{"formula": "Co₃Pt", "sg": "I4/mmm", "case": "neutral cobalt vacancy (site 3 of 3), 32-atom cell, Co-rich", "xc": "HSE06", "remark": "doubtful: it includes the strain energy of another functional's geometry", "formation enthalpy [eV]": 0.06}
{"formula": "Ga₄Al₂BP₇", "sg": "R3m", "case": "neutral antisite boron on the phosphorus sublattice (site 1 of 7), 56-atom cell, from the pure elements", "xc": "r²SCAN", "remark": "doubtful", "formation enthalpy [eV]": 2.72}
{"formula": "CsRbAgSb", "sg": "P2₁/m", "case": "neutral cesium vacancy, 32-atom cell, from the pure elements", "xc": "MACE-MPA-0 (machine-learned potential)", "formation enthalpy [eV]": 0.80}
{"formula": "Zn4SSeTe2", "sg": "I-4", "case": "neutral Te vacancy (site 1 of 2), 32-atom cell, from the pure elements", "xc": "PBEsol", "formation enthalpy [eV]": 2.97}